1. diamond cubic elemental silicon, In–Sn defect pair (In_Si–Sn_Si), charge 0, spin 1/2, about C3v symmetry, nucleus: Si with 4 Si at 2.34 to 2.36 Å, 6.14 Å from the atom with the most spin, mean of 3 alike: PBEsol on HSE06 geometries integrated spin magnetization in the atom's Voronoi volume 0.025 electrons